C40 VSi2 / DFT-r2SCAN / equilibrium crystal shape (ECS) elongation: 1.06 / flatness of the Wulff polyhedron: 1 / Wulff area ratio A_{hkl}/A_total for the dominant form: 48 % / ⟨γ⟩_Wulff: 2.107 J m⁻² / E_form (5 nm NP): -0.258 eV per atom / degree of sphericity of the equilibrium crystal habit: 0.96
NiCo2Y2B6 [Cmmm] / DFT-r2SCAN / equilibrium crystal shape (ECS) elongation: 1.01 / flatness of the Wulff polyhedron: 1.082 / Wulff area ratio A_{hkl}/A_total for the dominant form: 52 % / ⟨γ⟩_Wulff: 2.22 J m⁻² / E_form (5 nm NP): -0.373 eV per atom / degree of sphericity of the equilibrium crystal habit: 0.93
ZnNi2B [C2/m] / DFT-r2SCAN / equilibrium crystal shape (ECS) elongation: 1.07 / flatness of the Wulff polyhedron: 1.05 / Wulff area ratio A_{hkl}/A_total for the dominant form: 22 % / ⟨γ⟩_Wulff: 1.92 J m⁻² / E_form (5 nm NP): -0.136 eV per atom / degree of sphericity of the equilibrium crystal habit: 0.95
GaLaSr2O5 [Fmmm] / DFT-r2SCAN / equilibrium crystal shape (ECS) elongation: 1.2 / flatness of the Wulff polyhedron: 1.034 / Wulff area ratio A_{hkl}/A_total for the dominant form: 40 % / ⟨γ⟩_Wulff: 1.02 J m⁻² / E_form (5 nm NP): -2.865 eV per atom / degree of sphericity of the equilibrium crystal habit: 0.94
MoCr2O6 [P4_2/mnm] / DFT-r2SCAN / equilibrium crystal shape (ECS) elongation: 1.35 / flatness of the Wulff polyhedron: 1 / ⟨γ⟩_Wulff: 1.31 J m⁻² / E_form (5 nm NP): -2.165 eV per atom / proportion of the equilibrium crystal habit covered by {001} faces: 5 %
BaGe3 [I4/mmm] / r2SCAN+rVV10 / equilibrium crystal shape (ECS) elongation: 1.24 / flatness of the Wulff polyhedron: 1 / Wulff area ratio A_{hkl}/A_total for the dominant form: 36 % / ⟨γ⟩_Wulff: 0.71 J m⁻² / E_form (5 nm NP): -0.235 eV per atom / degree of sphericity of the equilibrium crystal habit: 0.97
TlTa2S4 [Imm2] / r2SCAN+rVV10 / equilibrium crystal shape (ECS) elongation: 1.07 / flatness of the Wulff polyhedron: 3.55 / Wulff area ratio A_{hkl}/A_total for the dominant form: 58 % / ⟨γ⟩_Wulff: 0.49 J m⁻² / E_form (5 nm NP): -1.033 eV per atom / degree of sphericity of the equilibrium crystal habit: 0.70
ZnHf3N [Cmcm] / DFT-r2SCAN / equilibrium crystal shape (ECS) elongation: 1.02 / flatness of the Wulff polyhedron: 1.05 / Wulff area ratio A_{hkl}/A_total for the dominant form: 30.9 % / ⟨γ⟩_Wulff: 2.13 J m⁻² / E_form (5 nm NP): -0.706 eV per atom / degree of sphericity of the equilibrium crystal habit: 0.95
CsCl-type GaRu / DFT-r2SCAN / equilibrium crystal shape (ECS) elongation: 1 / flatness of the Wulff polyhedron: 1 / ⟨γ⟩_Wulff: 1.933 J m⁻² / E_form (5 nm NP): -0.115 eV per atom / degree of sphericity of the equilibrium crystal habit: 0.93
Zr7N8 [P-1] / r2SCAN+rVV10 / equilibrium crystal shape (ECS) elongation: 1.02 / flatness of the Wulff polyhedron: 1.04 / Wulff area ratio A_{hkl}/A_total for the dominant form: 28.4 % / ⟨γ⟩_Wulff: 1.75 J m⁻² / E_form (5 nm NP): -1.760 eV per atom / degree of sphericity of the equilibrium crystal habit: 0.84
GaSc3O6 [R-3] / DFT-r2SCAN / equilibrium crystal shape (ECS) elongation: 1 / flatness of the Wulff polyhedron: 1 / Wulff area ratio A_{hkl}/A_total for the dominant form: 36 % / ⟨γ⟩_Wulff: 1.461 J m⁻² / E_form (5 nm NP): -3.271 eV per atom / degree of sphericity of the equilibrium crystal habit: 0.93
CuNiC4N4 [Cmcm] / r2SCAN+rVV10 / equilibrium crystal shape (ECS) elongation: 1.07 / flatness of the Wulff polyhedron: 3.85 / Wulff area ratio A_{hkl}/A_total for the dominant form: 66 % / ⟨γ⟩_Wulff: 0.26 J m⁻² / E_form (5 nm NP): 0.426 eV per atom
Pd2BiTe3 [P-3m1] / r2SCAN+rVV10 (remark: with most of the surface rearranged) / equilibrium crystal shape (ECS) elongation: 1 / flatness of the Wulff polyhedron: 1.34 / Wulff area ratio A_{hkl}/A_total for the dominant form: 33 % / ⟨γ⟩_Wulff: 0.619 J m⁻² / E_form (5 nm NP): -0.210 eV per atom / degree of sphericity of the equilibrium crystal habit: 0.94
CuK2Cs4Si2O8 [P4_2/mnm] / DFT-r2SCAN / equilibrium crystal shape (ECS) elongation: 1 / flatness of the Wulff polyhedron: 1.026 / Wulff area ratio A_{hkl}/A_total for the dominant form: 53 % / ⟨γ⟩_Wulff: 0.35 J m⁻² / E_form (5 nm NP): -2.107 eV per atom / degree of sphericity of the equilibrium crystal habit: 0.89
TcCo5Ga2 [I4/mmm] / DFT-r2SCAN / equilibrium crystal shape (ECS) elongation: 1.032 / flatness of the Wulff polyhedron: 1 / Wulff area ratio A_{hkl}/A_total for the dominant form: 40 % / ⟨γ⟩_Wulff: 1.98 J m⁻² / E_form (5 nm NP): 0.170 eV per atom / degree of sphericity of the equilibrium crystal habit: 0.93
Ni4CoLa [Cmmm] / DFT-r2SCAN / equilibrium crystal shape (ECS) elongation: 1.09 / flatness of the Wulff polyhedron: 1.03 / Wulff area ratio A_{hkl}/A_total for the dominant form: 24 % / ⟨γ⟩_Wulff: 1.79 J m⁻² / E_form (5 nm NP): 0.026 eV per atom / degree of sphericity of the equilibrium crystal habit: 0.97
NaSc4S5 [Immm] / DFT-r2SCAN / equilibrium crystal shape (ECS) elongation: 1.09 / flatness of the Wulff polyhedron: 1.023 / Wulff area ratio A_{hkl}/A_total for the dominant form: 56 % / ⟨γ⟩_Wulff: 0.57 J m⁻² / E_form (5 nm NP): -1.968 eV per atom / degree of sphericity of the equilibrium crystal habit: 0.83
Y4CuS3 [Cmmm] / DFT-r2SCAN / equilibrium crystal shape (ECS) elongation: 1 / flatness of the Wulff polyhedron: 1.02 / Wulff area ratio A_{hkl}/A_total for the dominant form: 65 % / ⟨γ⟩_Wulff: 0.80 J m⁻² / E_form (5 nm NP): -1.585 eV per atom / degree of sphericity of the equilibrium crystal habit: 0.81
O3-MoLiO2 / r2SCAN+rVV10 / equilibrium crystal shape (ECS) elongation: 1
pyrochlore Zr2Gd2O7 / r2SCAN+rVV10 (remark: with most of the surface rearranged) / equilibrium crystal shape (ECS) elongation: 1 / flatness of the Wulff polyhedron: 1 / ⟨γ⟩_Wulff: 1.419 J m⁻² / E_form (5 nm NP): -3.662 eV per atom / degree of sphericity of the equilibrium crystal habit: 0.93
zinc-blende ZnS [F-43m] / r2SCAN+rVV10 / equilibrium crystal shape (ECS) elongation: 1 / flatness of the Wulff polyhedron: 1 / Wulff area ratio A_{hkl}/A_total for the dominant form: 99 % / ⟨γ⟩_Wulff: 0.695 J m⁻² / E_form (5 nm NP): -0.862 eV per atom / degree of sphericity of the equilibrium crystal habit: 0.91
Ga3Ti2 [P4/m] / DFT-r2SCAN / equilibrium crystal shape (ECS) elongation: 1.19 / flatness of the Wulff polyhedron: 1 / ⟨γ⟩_Wulff: 1.56 J m⁻² / E_form (5 nm NP): -0.312 eV per atom / degree of sphericity of the equilibrium crystal habit: 0.92
ruarsite (RuAsS) [P21/c] / r2SCAN+rVV10 / equilibrium crystal shape (ECS) elongation: 1.03 / flatness of the Wulff polyhedron: 1.27 / Wulff area ratio A_{hkl}/A_total for the dominant form: 32 % / ⟨γ⟩_Wulff: 1.53 J m⁻² / E_form (5 nm NP): -0.417 eV per atom / degree of sphericity of the equilibrium crystal habit: 0.90
SnCaGeO5 [C2/c] / DFT-r2SCAN / equilibrium crystal shape (ECS) elongation: 1.095 / flatness of the Wulff polyhedron: 1.49 / Wulff area ratio A_{hkl}/A_total for the dominant form: 35 % / ⟨γ⟩_Wulff: 1.23 J m⁻² / E_form (5 nm NP): -2.169 eV per atom / degree of sphericity of the equilibrium crystal habit: 0.89